Calculated properties

DFT (PBEsol) gives Pt_2 cluster on Si(111):H with each top-layer Si atom bonded to one H (lowest form found, including any reaction with the surface) (remark: the same calculation in r2SCAN+rVV10 missed its lab check; it reacts with the surface, and a lower structure may well be missing) an energy released per atom when isolated adatoms aggregate into the cluster (positive if exothermic) of 0.12 eV and a formation energy per atom relative to the bulk metal of 0.77 eV.
r2SCAN+rVV10 predicts that Ti_3 on Mo(110)-(2×1)-O (0.5 ML, threefold hollow sites) (lowest form found, including any reaction with the surface) (remark: this method missed its lab check; it reacts with the surface, and a lower structure may well be missing) has an energy released per atom when isolated adatoms aggregate into the cluster (positive if exothermic) of 0.95 eV, a formation energy per atom relative to the bulk metal of -1.12 eV and a binding energy per atom relative to free atoms (positive = bound) of 6.00 eV.
r2SCAN+rVV10 predicts that a cluster of 2 Mg atoms on a single layer of 1T-HfS2 (lowest form found, unreacted with the surface) (remark: this method missed its lab check; the program warned about an electronic state) has an energy released per atom when isolated adatoms aggregate into the cluster (positive if exothermic) of -0.17 eV, a dissociation energy for loss of one atom as an isolated adatom of -0.34 eV, a formation energy per atom relative to the bulk metal of 0.47 eV and a binding energy per atom relative to free atoms (positive = bound) of 1.35 eV.
rev-vdW-DF2 gives a 6-atom Re cluster on the β-Si3N4(10-10) surface with NH2 and NH groups at 4.5 and 4.5 per nm², respectively (lowest form found, unreacted with the surface) (remark: the same calculation in r2SCAN+rVV10 missed its lab check; may include a change of the surface itself) an energy released per atom when isolated adatoms aggregate into the cluster (positive if exothermic) of 4.64 eV, a formation energy per atom relative to the bulk metal of 2.86 eV and a binding energy per atom relative to free atoms (positive = bound) of 5.23 eV.